First-principles data

With r2SCAN+rVV10, we obtain for a single Mg adatom on TiN(111), with a full layer of O in the places of the next N (remark: this method missed its lab check on metal adatoms; an idealized termination) an energy of adsorption from the free atom (negative for stable adsorption) of -2.765 eV.
Calculations on the ionization of [Cr(CH3N5)(OH)(H2O)4]²⁺ in water to H⁺ and the conjugate base [Cr(CH3N5)(OH)2(H2O)3]⁺ (ligand, in any protonation state: 5-aminotetrazolate) with LC-ωPBE-D3(BJ)/SMD//B3LYP-D4 with no outer waters and a literature proton hydration energy (remark: the same calculation in ωB97M-V/SMD missed its lab check; the method's mean absolute error on like measurements is 4.1 log units) yield a dissociation constant (pKa, 25 °C) of 3.5.
Calculations on an O atom (bonded to 3 Ga; 2.89 Å from the defect) at an O vacancy (charge +2; the missing O was bonded to 3 Ga; nearest metals Ga at 1.8 Å, Ga at 2.5 Å, Ga at 2.5 Å, Ga at 2.5 Å and Ga at 3.1 Å) in amorphous Ga2O3 (a-Ga2O3) with HSE06 on r2SCAN geometries (remark: such values missed their lab check; a learned potential made the glass; includes a lasting rearrangement of the glass) yield a ¹⁷O quadrupole coupling constant (C_Q) of 7.27 MHz.
With collision-limit rate theory on PBE0-D3(BJ)//ωB97X-D3(BJ), we obtain for the abstraction Al(CH3CH(CH3)O)(CH3)2 + Br → Al(CH3C(CH3)O)(CH3)2 + HBr in the gas phase (remark: no saddle was found, and the real rate may be far lower; the pair may be trapped as a complex) a base-10 logarithm of an upper limit to the limiting high-pressure rate constant k∞ in cm³ molecule⁻¹ s⁻¹ at 100 °C of -9.7, a base-10 logarithm of an upper limit to the limiting high-pressure rate constant k∞ in cm³ molecule⁻¹ s⁻¹ at 200 °C of -9.5, a base-10 logarithm of an upper limit to the limiting high-pressure rate constant k∞ in cm³ molecule⁻¹ s⁻¹ at 300 °C of -9.5 and a base-10 logarithm of an upper limit to the limiting high-pressure rate constant k∞ in cm³ molecule⁻¹ s⁻¹ at 400 °C of -9.4.
With r2SCAN+rVV10, we obtain for H adsorbed on clean Rh(111), coverage 24.1 nm⁻² (0.75 nm^2 surface supercell) (remark: a rebuilt layer, which a real surface needn't reach; r2SCAN+rVV10's magnetism here may be an artefact) a pre-modification mean Bader charge of surface Rh that becomes bonded to 3 added H of -0.03 e, a mean Bader charge of surface Rh bonded to 3 added H, after modification of 0.11 e, an initial mean bond distance to back-bonded Rh neighbors, intact bonds, for surface Rh that takes up 3 added H of 2.669 angstrom and a mean Rh–Rh back-bond length after modification, intact back bonds of surface Rh bonded to 3 added H of 2.694 angstrom.
With r²SCAN, we obtain for an O atom (bonded to 2 Ga and 1 Zn; 2.76 Å from the defect) at an O vacancy holding one H (charge +1; as H on metal; the missing O was bonded to 2 Ga and 1 Zn; nearest metals Ga at 1.6 Å, Zn at 2.6 Å, Ga at 2.7 Å, Ga at 2.9 Å and Ga at 3.1 Å) in amorphous mixed oxide of indium, gallium and zinc in the atomic proportions 1:2:1 (remark: not checked against measurements; a learned potential made the glass; without the cell's charged background, about 0.2 eV higher per unit of positive charge; with the core hole its sign may differ) an initial-state chemical shift of the O 1s binding energy from its mean in the defect-free film of 0.32 eV and a ΔEB(O 1s, initial state) with respect to the same site in the defect-free cell of 0.24 eV.
Calculations on gaseous AlCl2(NEtMe) (name: dichloro(ethylmethylamido)aluminium) with G0W0@ωB97X-D3(BJ)//ωB97X-D3(BJ) (remark: not checked against measurements) yield a binding energy of occupied level 2, counted from the highest, with levels of like energy grouped of 11.8 eV, a binding energy of occupied level 3, counted from the highest, with levels of like energy grouped of 12.1 eV, a binding energy of occupied level 4, counted from the highest, with levels of like energy grouped of 12.4 eV, a binding energy of occupied level 5, counted from the highest, with levels of like energy grouped of 12.6 eV, a binding energy of occupied level 6, counted from the highest, with levels of like energy grouped of 12.9 eV and a binding energy of occupied level 7, counted from the highest, with levels of like energy grouped of 13.3 eV.
With RPBE on r2SCAN geometries, we obtain for dissolved Ir in ZrN (Fm-3m) (rich limits set by the pure elements or spontaneous vacancies, ignoring other compounds) (remark: not checked against measurements) an activation energy for interstitial diffusion at equilibrium under Zr-rich conditions, referenced to the most stable site of 6.37 eV and an activation energy for interstitial diffusion at equilibrium under N-rich conditions, referenced to the most stable site of 6.43 eV.
Calculations on octafluorocyclobutane adsorbed on bare β-Si3N4(0001) (coverage 0.67 per nm², intact) with r2SCAN+rVV10 (remark: the surface is metastable, as it has a lower form; at best metastable, as a reacted form is lower in r2SCAN+rVV10) yield a shortest bond from adsorbate F to surface Si of 1.95 angstrom, a largest change in C-F bond length on adsorption of 0.088 angstrom and a largest-magnitude change in C-C bond length on adsorption (signed) of 0.010 angstrom.
Calculations on an O atom (bonded to 1 S at 1.61 Å, 1 Al at 1.93 Å and 1 In at 2.35 Å; bonded to the added S; 1.8 Å into the amorphous In3GaZn2O8 from the interface) at an O vacancy with added S (charge +6; 1.1 Å into the amorphous In3GaZn2O8 from the interface) in a stack of a-Al2O3/a-In3GaZn2O8 stack with r2SCAN ΔSCF on HSE06 geometries (remark: atoms' shifts narrowly missed their lab check; one small model of the interface; includes a wider rearrangement of the stack; an unsure alignment; atoms move off their sites; the passivant doesn't stay bonded at the defect) yield an O 1s core-level shift relative to the same atom in the defect-free structure of 4.80 eV.
Calculations on the reaction O-H* + SiMe3(OEt) → O-SiMe3* + EtOH (first ligand exchange) on hydroxylated α-Al2O3(0001), with 15.3 bridging OH per nm² (1.37 nm² cell) with RPBE//r2SCAN+rVV10 (remark: r2SCAN+rVV10 missed its lab check on barriers; the path ends above the lowest product, and the step's own rise may be far lower) yield an effective energy barrier including the desorption step (largest climb from any state to any later state) of 2.33 eV.
Calculations on an In atom (bonded to 5 O; 2.87 Å from the defect) at an O vacancy holding two H (charge +2; as one H on metal and a hydroxyl; the missing O was bonded to 2 In and 1 Ga; nearest metals Ga at 1.8 Å, In at 2.0 Å, In at 2.3 Å, In at 3.2 Å and In at 3.5 Å) in amorphous mixed oxide of indium, gallium and zinc in the atomic proportions 10:1:1 with HSE06 on r2SCAN geometries (remark: such values missed their lab check, which had only other elements; a learned potential made the glass) yield a ¹¹⁵In NMR quadrupolar coupling parameter C_Q of -269 MHz.
With ωB97X-D3(BJ), we obtain for the exchange reaction Rh(CH2CHCH2)3(g) + Zn(C2H5)2(g) → Rh(CH2CHCH2)2(C2H5)(g) + Zn(CH2CHCH2)(C2H5)(g) a d(Rh-C) for the reacting bond of reactant 1 of 2.13 angstrom, a Rh–C Mayer bond order in the first reactant (reacting bond) of 1.77, a Hirshfeld stockholder charge of the first reactant's rhodium atom of 0.39 e, a reacting Zn-C bond distance in reactant 2 of 1.96 angstrom, a Zn-C Mayer BO (reacting bond, reactant 2) of 0.97 and a Hirshfeld partial charge on the Zn atom of the second reactant of 0.48 e.
With r2SCAN ΔSCF, we obtain for a Zn atom (neighbours O at 1.93, 1.97 and 2.06 Å; H at 1.70 Å; nearest metal Zn at 2.79 Å; 1.7 Å from the defect) at an O vacancy holding two H (charge +2; as one H on metal and a hydroxyl; the missing O was bonded to 2 In and 2 Zn; nearest metals Zn at 1.9 Å, In at 2.1 Å, Zn at 2.6 Å, In at 3.0 Å and In at 3.6 Å) in amorphous In-Zn mixed oxide with a molar In-to-Zn ratio of 1:1 (remark: not checked against measurements; a learned potential made the glass; without the cell's charged background, about 0.2 eV higher per unit of positive charge) a Zn 2p core-level binding energy shift relative to the Zn average in the defect-free film of 0.20 eV.
Calculations on vanadium incorporated on the silicon sublattice in 3C-silicon carbide (F-43m, #216) (3C polytype, charge 0, spin 1/2, about D2d symmetry, nucleus: Si with 4 C at 1.89 Å, 4.36 Å from the atom with the most spin, mean of 4 alike) with HSE (remark: the isotropic part lacks core polarization) yield a weakest principal silicon-29 hyperfine coupling of -0.55 MHz, a middle principal silicon-29 HFC value by magnitude of -0.57 MHz and a ²⁹Si HF tensor principal value Aii (largest in magnitude) of -1.19 MHz.
Calculations on an O atom (bonded to 3 In; 3.28 Å from the defect) at interstitial H (charge +1; as a hydroxyl; nearest metals In at 2.6 Å, In at 2.7 Å, In at 2.7 Å, In at 2.9 Å and In at 2.9 Å) in amorphous In2O3 (a-In2O3) with HSE06 on r2SCAN geometries (remark: such values missed their lab check; a learned potential made the glass) yield a ¹⁷O quadrupole coupling constant (C_Q) of 2.39 MHz.